Sr2MnO3F(100) (space group P4/nmm), 7.6 Å thick film
functional: optB88-vdW
remark: not the ground state; doubtful: it includes the strain energy of another functional's geometry
surface energy: 0.93 J/m2

Ti5Co3 (space group P4/mmm), W atom occupying a Ti lattice site (site 1 of 3), site fraction 1/20
functional: DFT-PBEsol
lattice constant a: 2.964 Å
lattice constant c: 12.32 Å
mean distance from the doped site to its 8 nearest neighbours: 2.526 Å
change in volume per atom: 0.337 %